DFT results

crystal  functional  remark  result
tetragonal Hf3Te2(001) deposited on orthorhombic inverse perovskite Sr3SiO(010)  r2SCAN+rVV10  this method failed a lab check: work of separation  work of separation 0.76 J/m²
Ir3Ti/SiO2  r2SCAN with HSE06 band edges  a learned potential made the glass; doubtful  hole barrier 4.788 eV
B2 SmRh(110) deposited on cubic Ca3BiN(110)  r2SCAN+rVV10  this method failed a lab check: work of separation  work of separation 1.07 J/m²
I-42d CuInSe2(101) on I-42d CuGaSe2(101), fit 2  r2SCAN+rVV10 with HSE06 band edges  not checked against measurements  valence offset (film less substrate) 0.03 eV; conduction offset (film less substrate) -0.59 eV
HfO2(010) (Pbca) deposited on rhombohedral GeSb2Te4(0001)  r2SCAN+rVV10  -  work of separation 0.40 J/m²; shortest distance across 2.91 Å; interface dipole 0.65 eV
tetragonal AgAlS2(101)/chalcopyrite MgGeP2(101), fit 2  r2SCAN+rVV10 with dielectric-dependent hybrid r2SCAN band edges  this method missed its lab check  valence offset (film less substrate) -0.65 eV; conduction offset (film less substrate) 0.89 eV
D019 Ti3Al(0001) deposited on rhombohedral InF3(01-12)  r2SCAN+rVV10  -  shortest distance across 1.85 Å; interface dipole 0.04 eV
rhombohedral Pt2Te3(0001) deposited on tetragonal Sr4P2O(001)  r2SCAN+rVV10  -  shortest distance across 3.36 Å; interface dipole 1.58 eV
amorphous SiO2 on In0.25Al0.75N(0001)  r2SCAN with HSE06 band edges  a learned potential made the glass; doubtful; this method missed its lab check  photoemission threshold 6.48 eV
Al3Sc(111) on N-ended TaN(10−12) (tungsten carbide structure)  r2SCAN+rVV10  -  spacing 1.24 Å
rhombohedral RbTmO2(0001) deposited on hexagonal BaNiO3(10-10)  r2SCAN+rVV10  -  work of separation 0.56 J/m²; shortest distance across 2.58 Å; interface dipole -1.25 eV
orthorhombic Ta3S2(010) deposited on orthorhombic PdGe(011)  r2SCAN+rVV10  -  work of separation 0.63 J/m²; shortest distance across 2.59 Å; contact potential 0.27 eV
Co(0001) on BaSO4(001) (baryte structure)  r2SCAN+rVV10  this method failed a lab check: a work of adhesion's change between two substrates  work of separation 0.52 J/m²; work of adhesion (at most twice the metal's surface energy) 0.52 J/m²; contact angle 143 degrees
amorphous Al2Zr2O7 on monolayer WSe2  r2SCAN  a learned potential made the glass; this method failed its lab check  insulator density 4.207 g/cm³; insulator's optical permittivity 3.596
CoSi2/Si(100), with interfacial C  r2SCAN  -  interface energy 1.34 J/m²
tetragonal InGaAs2(100) [zincblende (110)]/tetragonal ZnGa2Te4(100)  r2SCAN+rVV10 with HSE06 band edges  -  valence offset (film less substrate) 0.67 eV; conduction offset (film less substrate) -0.31 eV
Fm-3m Xe(100) on Ia-3 Sc2O3(100)  r2SCAN+rVV10 with HSE06 band edges  -  valence offset (film less substrate) -0.52 eV; conduction offset (film less substrate) 0.76 eV
PbHfxTi1−xO3 (x = 0.5)/LaAlxSc1−xO3 (x = 0.5) heterojunction, (001) orientation, at the in-plane lattice constant of PbHf0.5Ti0.5O3  a dielectric-dependent hybrid + SOC  this method failed a lab check: barrier for electrons  electron barrier from the first layer into the second 1.928 eV
Ag3Sn/c-BN(110)  r2SCAN with HSE06 band edges  this method failed its lab check  electron barrier 1.83 eV; hole barrier 3.95 eV
interface between Pd(111) and corundum-type In2O3(0001)  r2SCAN+rVV10  this method failed a lab check: a work of adhesion's change between two substrates  work of separation 1.40 J/m²; work of adhesion (at most twice the metal's surface energy) 1.40 J/m²; contact angle 105 degrees
cubic ZnSe(111)A deposited on InSe(0001) (P-6m2)  r2SCAN+rVV10  -  work of separation 0.36 J/m²; shortest distance across 2.93 Å; interface dipole 0.49 eV
fcc Cu(111) deposited on bct In(101)  r2SCAN+rVV10  -  work of separation 2.06 J/m²; shortest distance across 2.57 Å; contact potential 0.96 eV
tetragonal TiAlN2(110) [rock salt (100)] deposited on hexagonal Hf(10-11)  r2SCAN+rVV10  -  work of separation 3.46 J/m²; shortest distance across 2.15 Å; contact potential -1.39 eV
cubic PbS(110)/orthorhombic AlInN2(100) [wurtzite (11-20)]  r2SCAN+rVV10 with HSE06 band edges  -  valence offset (film less substrate) 1.44 eV
largely disordered Sc3Ti/ZrO2, with 4.5 O/nm² at the interface  r2SCAN  a learned potential made the glass  work function of the parted electrode 3.211 eV
β-Al0.5Ga1.5O3/β-Al1.25In0.5Ga0.25O3 on β-Al0.75Ga1.25O3(001)  a dielectric-dependent hybrid + SOC  this method failed a lab check: barrier for holes  hole barrier from the first layer into the second -0.017 eV
cubic MgAl2O4(110) deposited on body-centered cubic Nb(110)  r2SCAN+rVV10  this method missed its lab check  static permittivity of the film's bulk crystal along the normal 7.88; electronic permittivity of the film's bulk crystal along the normal 2.94
crystalline Ru/Al2O3, with 7 O/nm² at the interface  r2SCAN with HSE06 band edges  a learned potential made the glass; doubtful  hole barrier 2.60 eV
crystalline ZrAlN2/HfSiO4, with 7 O/nm² at the interface  r2SCAN  a learned potential made the glass; this method failed its lab check  effective work function 5.960 eV
crystalline NbTiN2/HfO2, with 7 O/nm² at the interface  r2SCAN  a learned potential made the glass  work function of the parted electrode 6.363 eV
crystalline Al3W/HfO2  r2SCAN  a learned potential made the glass  work function of the parted electrode 4.237 eV; unrelaxed work of separation 2.066 J/m²
cubic YSe(100)/hexagonal InN(10-10) Schottky contact  r2SCAN+rVV10 with HSE06 band edges  this method failed a lab check: a barrier's change between two metals on one substrate  electron barrier -0.79 eV; hole barrier 1.48 eV